1. ZnTe (F-43m), W on Zn's site: HSE distance from the W atom to its nearest neighbour, Te (charge +2) 2.63 Å, displacement of the W atom from the lattice site (charge +2) 0.08 Å, distance from the W atom to its nearest neighbour, Te (charge +1) 2.67 Å, displacement of the W atom from the lattice site (charge +1) 0.11 Å, distance from the W atom to its nearest neighbour, Te (charge 0) 2.70 Å, displacement of the W atom from the lattice site (charge 0) 0.03 Å